DFT results

beta-Mo₂N(100) slab | r2SCAN meta-GGA | surface energy: 2.02 J/m²
AcO (space group P3m1), (0001) surface | r2SCAN+rVV10 | surface energy: 0.58 J/m²
magnesium beryllium iodide MgBeI₄ (space group #23), (100) face | r2SCAN+rVV10 | surface energy: 0.09 J/m²
lanthanum copper antimonide LaCuSb₂ (space group #129), (111) face | DFT (PBEsol) | surface energy: 0.91 J/m²
molybdenum rhenium boride MoReB₂ (space group #109), (001) face | r2SCAN meta-GGA | surface energy: 2.44 J/m²
Ge₅NbOF₁₅(100) slab (space group #1) | r2SCAN+rVV10 | surface energy: 0.43 J/m²
GeSi₄Br₂(011̄2) slab (space group #164) | r2SCAN+D4 | surface energy: 0.80 J/m²
hafnium telluride Hf₃Te₄ (space group #176), (112̄0) face | r2SCAN+rVV10 | surface energy: 0.76 J/m²